| crystal | system | functional | remark | result |
|---|---|---|---|---|
| a-SiC:H with 42 at.% H (modeled as Si40C44H60) | reaction Si-CH3 + NH3 → Si-NH2 + CH4 of one molecule with one Si-CH3 bond, at one 1.87 Å bond picked for a low transition state, with the attacked Si bonded to 1 H and 3 C, and the leaving C to 3 H and 1 Si at angles of 107°, 112° and 114° to the bond, with the molecule beside it, before it reacts | r2SCAN+rVV10 | the glass is a bond-switching model | d(Si–C) between the attacked and leaving atoms 1.88 Å; distance between the attacked Si and the N of the molecule 3.21 Å; N(molecule)–H(transferred) distance 1.02 Å; leaving C–transferred H separation 2.84 Å |
| hydrogenated amorphous silicon carbon nitride (SiCN:H) with 39 at.% H (model composition Si36N22C28H54) | reaction Si-C + H2 → Si-H + H-C of one molecule with one Si-C bond, at one 1.89 Å bond picked for a low product, with the attacked Si bonded to 1 H, 1 N and 2 C, and the leaving C to 1 H and 3 Si at angles of 90°, 110° and 146° to the bond, in the product | r2SCAN+rVV10 | the glass is a bond-switching model | d(Si–C) between the attacked and leaving atoms 3.61 Å; distance from the molecule-derived attacking H to the attacked Si site 1.49 Å; distance between the attacking H of the molecule and the transferred H 3.29 Å; leaving C–transferred H separation 1.10 Å |